{"formula": "Si₂SeO₃", "sg": "C2", "xc": "PET-MAD-S 1.6 (machine-learned potential)", "G_Hill [GPa]": 30.75, "Hill-averaged Young's modulus [GPa]": 69.14, "highest zone-center phonon frequency of the computed cell [1/cm]": 1048, "isotropic Poisson ratio (VRH)": 0.124, "aggregate compressional wave velocity VP [km/s]": 4.997, "transverse elastic wave velocity in the polycrystal [km/s]": 3.274}
{"formula": "strontium tin sulfide Sr₆SnS₈", "sg": "Fm3̄m", "case": "on the lattice of Ca6SnS8", "xc": "hybrid DFT (HSE06)", "theoretical band gap [eV]": 1.98}
{"formula": "Sn₂ZrS₄Se₂", "sg": "P3m1", "case": "at 3 GPa", "xc": "r2SCAN+D3(BJ)", "frequency of the lowest Γ-point optical mode (negative values denote imaginary frequencies) [1/cm]": 30.98}
{"formula": "indium aluminum sulfide In₃AlS₆", "sg": "Cm", "case": "at 2 GPa", "xc": "r2SCAN+D3(BJ)", "frequency of the lowest Γ-point optical mode (negative values denote imaginary frequencies) [1/cm]": -28.48}
{"formula": "strontium titanium oxide SrTiO₃", "sg": "R3̄", "xc": "hybrid DFT (HSE06)", "theoretical band gap [eV]": 5.39, "expt.": "SrTiO3 (Pm-3m): band gap = 3.2 eV (298 K)"}
{"formula": "Ti-Cu compound Ti₃Cu₄", "sg": "I4/mmm", "xc": "DFT-PBEsol", "remark": "without LO-TO splitting", "top zone-centre optical mode [1/cm]": 322}
{"formula": "Mg-Ir-Cu compound Mg₄IrCu", "sg": "I422", "case": "at 5 GPa", "xc": "PET-OMAD-S (machine-learned potential)", "frequency of the lowest Γ-point optical mode (negative values denote imaginary frequencies) [1/cm]": 121.4}
{"formula": "CoGeSi", "sg": "P2₁/m", "xc": "DFT-PBEsol", "frequency of the lowest Γ-point optical mode (negative values denote imaginary frequencies) [1/cm]": 129.2}